Simulation summary

With r²SCAN+rVV10 shifted to the HSE06 gap, we obtain for CdCl2·H2O (space group #63) a refractive index at 589 nm for light polarized along a of 1.80, an index of refraction for b-polarized light (589 nm) of 1.76 and a n (E ∥ c, λ = 589 nm) of 1.79.